formula	space group	functional	result
HfSnGeO6	Pna21	DFT (r2SCAN)	shear modulus 91 GPa; tensile modulus 237 GPa
Fe2CoNi3	Cmmm	DFT (r2SCAN)	enthalpy of formation -0.11 eV atom⁻¹